Calculated properties

compound  space group  case  functional  remark  ΔE_sub [eV]
MgZnO2  Ama2, No. 40  aluminum-for-zinc substitution (Al_{Zn}) (site 1 of 2), substituted fraction x = 1/8  DFT-PBE  -  -2.5
AuAg9InSn  Pm  Mg substituting for Ag (next to 8 Ag, 2 Au and 2 Sn), 1 in 18  MACE-MPA-0 (machine-learned potential)  doubtful  -0.7
TaWS4  P-6m2, No. 187  arsenic-for-sulfur substitution (As_{S}) (next to 3 Ta), substituted fraction x = 1/16  PET-OMat-S (machine-learned potential)  doubtful: it includes the strain energy of another functional's geometry  2.2
KHg2  Imma, No. 74  strontium-for-potassium substitution (Sr_{K}), substituted fraction x = 1/8  optB88-vdW  doubtful: it includes the strain energy of another functional's geometry  -0.7